Calculated properties

| Formula | Space group | Functional | Remark | Result |
|---|---|---|---|---|
| orthorhombic MnPd₂O₆ | Pnnm, #58 | DFT-r2SCAN | - | maximum local spin magnetic moment μ_spin within a sphere 2.42 μB; altermagnetic stabilisation energy, min E_other − min E_AM -9.4 meV per magnetic atom |
| SmPt3B | P4mm | DFT-r2SCAN | - | bare Drude plasma energy 3.93 eV; minimum unscreened ħω_p over polarizations 3.82 eV; lowest plasmon energy 14.85 eV; solar-weighted absorptance of an optically thick sample 41 %; VLT (10 nm film) 15 %; width of the energy range where the principal components of Re ε differ in sign 0.00 eV |
| Mg8In3Bi2 | Cmmm | DFT-r2SCAN | - | Re ε_r at 633 nm wavelength 0.28; absorptive part ε_2 of the complex permittivity for 633 nm light 29 |
| orthorhombic CaAl₄S₇ | Pmn2₁, #31 | DFT-r2SCAN | - | CBM effective mass 0.78 mₑ |
| tetragonal V₅Re₄ | I4/mmm, #139 | DFT-r2SCAN | - | average Bader volume of V 10.4 Å³; average Bader volume of Re 18.0 Å³ |
| tetragonal Hg₂TeSe | P4̄m2, #115 | DFT-HSE06 | - | theoretical electronic band gap 0.00 eV |
| orthorhombic CrRh₄Zn₃ | Pmmm, #47 | DFT-r2SCAN | - | average volume per atom 13.4 A^3/atom |
| monoclinic Zn₂BeCl₆ | C2/c, #15 | r2SCAN+rVV10 | - | conduction-band effective mass at 18° from [101] 0.50 mₑ; m_e* perpendicular to that axis 0.53 mₑ |
| tetragonal Mg₂Ga₂Al | P4/mbm, #127 | DFT-r2SCAN | - | R at λ = 450 nm 78 %; R at λ = 550 nm 74 %; R at λ = 633 nm 57 %; R at λ = 650 nm 54 % |
| orthorhombic MnAu₅ | Cmmm, #65 | DFT-r2SCAN | metallic, and in good metals electrons carry most of the heat | ratio of bulk to shear moduli (K/G) 6.05; longitudinal elastic wave velocity (v_l) 3.23 km s⁻¹; transverse speed of sound 1.19 km s⁻¹; average sound speed v_avg 1.35 km s⁻¹; Debye temperature (Θ_D) 156 K; glass limit of κ_lat 0.47 W/(m K) |
| orthorhombic CsYbGeTe₃ | Cmcm, #63 | r2SCAN+rVV10 | - | DOS at E_F with SOC 1.02 per eV per atom |
| cubic EuAcPd₄ | F4̄3m, #216 | DFT-r2SCAN | - | R at λ = 450 nm 47 %; R at λ = 550 nm 56 %; R at λ = 633 nm 58 %; R at λ = 650 nm 57 % |
| orthorhombic FePt₂Cu | Pmmm, #47 | DFT-r2SCAN | - | first-neighbor distance r(Pt–Cu) 2.64 Å; first-neighbor distance r(Fe–Pt) 2.65 Å |
| orthorhombic YAg₂Zn₅ | Immm, #71 | DFT-r2SCAN | - | R at λ = 450 nm 54 %; R at λ = 550 nm 66 %; R at λ = 633 nm 69 %; R at λ = 650 nm 70 % |
| monoclinic NaLa₂RhO₆ | P2₁/c, #14 | DFT-r2SCAN | - | average volume per atom 13.2 A^3/atom |
| monoclinic Cs₂LaTbS₄ | P2/m, #10 | r2SCAN+rVV10 shifted to the HSE06 gap | 4f levels left out | direct absorption edge (α = 1 μm⁻¹) 3.38 eV; theoretical energy difference ΔE (absorption onset minus band gap) 0.26 eV; direct absorption edge (α = 10 μm⁻¹) 3.70 eV; direct absorption coefficient at 589 nm 0.00 per μm; theoretical maximum power conversion efficiency of a 0.5 μm thick solar cell from direct absorption 1.8 % |
| orthorhombic Ba₃AlBi₃ | Cmce, #64 | r2SCAN+rVV10 | - | theoretical minimum direct band gap 0.56 eV; theoretical band gap with SOC 0.08 eV |
| LaNiZn4 | P-6m2 | DFT-r2SCAN | - | CIELAB lightness L* 79; CIELAB a* (+ red, − green) -5; CIELAB b* 0.00; CIELAB chroma C* 5 |
| hexagonal Eu₃Rh₄Al₁₂ | P6₃/mmc, #194 | DFT-r2SCAN | - | ε_2^inter(0.5 eV) 50; ε_2^inter(0.75 eV) 38; ε_2^inter(1 eV) 31; ε_2^inter(1.25 eV) 22; ε_2^inter(1.5 eV) 21; ε_2^inter(2 eV) 16 |
| trigonal V₃Ni₄Ga₂ | P3̄m1, #164 | DFT-r2SCAN | metallic, and in good metals electrons carry most of the heat | ratio of bulk to shear moduli (K/G) 3.60; longitudinal elastic wave velocity (v_l) 5.78 km s⁻¹; transverse speed of sound 2.60 km s⁻¹; average sound speed v_avg 2.94 km s⁻¹; Debye temperature (Θ_D) 381 K; glass limit of κ_lat 1.2 W/(m K) |
| rhombohedral BaAgAu₄Sn₂ | R3̄m, #166 | DFT-r2SCAN | - | tin 5s occupation number per atom 1.7; mean energy of the filled tin 5s states measured from the Fermi level -7.17 eV; tin 5p occupation number per atom 3.0; mean energy of the filled tin 5p states measured from the Fermi level -3.26 eV |
| tetragonal V₁₅MoFe₄ | P4/mmm, #123 | DFT-r2SCAN | - | total magnetic moment per atom 0.05 μ_B/atom |
| tetragonal Ba₄Pd₄Ga | P4₂/n, #86 | DFT-r2SCAN | - | principal component of the electric field gradient at the barium site -11.1 ×10²¹ V/m²; EFG asymmetry (Ba) 0.17; absolute value of the nuclear quadrupole coupling constant of barium 63.5 MHz; highest Ba NQR frequency 31.9 MHz; principal component of the electric field gradient at the palladium site -10.7 ×10²¹ V/m²; EFG asymmetry (Pd) 0.57 |
| CoB2O4 | C2/c | r2SCAN+U shifted to the HSE06 gap | - | refractive index at 589 nm normal to the ab plane 1.80; refractive index n_b at 589 nm 1.83; real part of the refractive index for E ∥ a at 589 nm 1.83 |
| BaAg2BS4 | I-42m | DFT-r2SCAN | - | R at λ = 450 nm 17 %; R at λ = 550 nm 10 %; R at λ = 633 nm 9 %; R at λ = 650 nm 10 % |
| monoclinic LaAsSe | P2₁/m, #11 | r2SCAN+rVV10 | - | 11 component of the elastic stiffness tensor in Voigt notation 123 GPa; 12 component of the elastic stiffness tensor in Voigt notation 49.9 GPa; 13 component of the elastic stiffness tensor in Voigt notation 45.1 GPa; 22 component of the elastic stiffness tensor in Voigt notation 140 GPa; 23 component of the elastic stiffness tensor in Voigt notation 38.4 GPa; 33 component of the elastic stiffness tensor in Voigt notation 121 GPa |
| Tl3PaF7 | Cm | DFT-HSE06 | - | theoretical electronic band gap 1.99 eV |
| tetragonal CaPd₂Ge₂ | I4/mmm, #139 | DFT-r2SCAN | - | bulk elastic modulus 97 GPa |
| K3PmSm2O6 | C2/m | DFT-r2SCAN | - | ΔH_f -2.90 eV per atom |
| triclinic KBa₂CrCl₈ | P1̄, #2 | DFT-HSE06 | - | maximum absolute site-projected moment within Cr spheres 2.75 μB |
| tetragonal Ti₂Co₂IrPtAl₂ | P4̄m2, #115 | DFT-r2SCAN | - | first-neighbor distance r(Ti–Co) 2.59 Å; first-neighbor distance r(Ti–Ir) 2.59 Å; first-neighbor distance r(Co–Al) 2.61 Å; first-neighbor distance r(Pt–Al) 2.62 Å |
| tetragonal Fr₄Tl₅As | I4, #79 | DFT-r2SCAN | - | average Bader volume of Fr 53.0 Å³; average Bader volume of Tl 48.3 Å³; average Bader volume of As 37.9 Å³ |